compound & symmetry & system & method & result \\
\hline
Zr₂TiVC₄ & Pmmm & +1% [100] uniaxial strain & SevenNet-l3i5 (machine-learned potential) & strain energy per atom 1.353 meV/atom; longitudinal stress in uniaxial tension (+) or compression (−) 3.752 GPa \\
Cd2HgTe3 & I-4m2 & -2.4% biaxial strain in the (001) plane, other dimensions held & DFT-PBEsol & strain energy per atom 12.45 meV/atom; ⟨σ_∥⟩ (tension positive) -2.417 GPa \\